crystal  space group  system  theory  result
rock salt yttrium nitride  -  H_i, under the most favorable growth conditions for the defect  r²SCAN with HSE06 band edges  defect formation energy at the valence band maximum (q = +1) 0.03 eV; defect formation energy at the valence band maximum (q = 0) 1.12 eV
Cu2TeBr8  C2/m  -  r²SCAN+rVV10  monolayer electron affinity 5.92 eV; layer height h from lowest to highest nucleus 3.77 Å; centre-to-centre layer separation in the crystal 5.09 Å; shortest interlayer contact distance d_min 3.75 Å